{"compound": "GaInSeTe", "space_group": "No. 8", "system": "+1.5% biaxial strain in the (100) plane", "method": "PBE+D3(BJ)", "strain energy [meV/atom]": 2.631, "avg. in-plane stress (+ = tension) [GPa]": 1.026}
{"compound": "SiGe", "space_group": "No. 8", "system": "+1.6% biaxial strain in the (010) plane", "method": "GFN1-xTB (tight binding)", "strain energy [meV/atom]": 5.447, "avg. in-plane stress (+ = tension) [GPa]": 2.313}
{"compound": "Mn₂Y₂O₇", "space_group": "No. 227", "system": "+1.5% biaxial strain in the (001) plane", "method": "SevenNet-l3i5 (machine-learned potential)", "strain energy [meV/atom]": 5.184, "avg. in-plane stress (+ = tension) [GPa]": 4.738}
{"compound": "AlAg", "space_group": "No. 166", "system": "-3% uniaxial strain along [1-100]", "method": "EAM (force field)", "strain energy [meV/atom]": 5.210, "tension-positive uniaxial stress [GPa]": -3.387}